DFT results

1. orthorhombic OsP$_4$ in C222$_1$, orthorhombic: TPSS theoretical energy band gap 0.68 eV; vs experiment: OsP4 (r, CdP4 type, P21/c): band gap 0.4 eV (powder, 300 to 500 K, thermal gap, twice the resistivity activation energy, resistivity vs temperature)